Computed values

Gd$_{25}$Rh$_{53}$ in P-3m1; DFT (r2SCAN); E$_{f}$: -0.7 eV atom⁻¹